Simulation summary

r²SCAN molecular dynamics predicts that the recoil ejection of N from the surface of TiN(111), with a full layer of O in the places of the next N (kick along the outward normal to the N atom, which has 6 N-Ti bonds to the surface and lies 2.18 Å below the highest atom, 0.93 nm² cell at 0 K, one trajectory after a recoil of 18.31 eV) has a normal kinetic energy of the N atom at 3.46 fs of 15.97 eV, a normal kinetic energy of the N atom at 7.37 fs of 11.03 eV, a normal kinetic energy of the N atom at 11.29 fs of 8.00 eV, a normal kinetic energy of the N atom at 16.64 fs of 6.91 eV, a normal kinetic energy of the N atom at 22.4 fs of 5.34 eV and a normal kinetic energy of the N atom at 28.17 fs of 3.24 eV.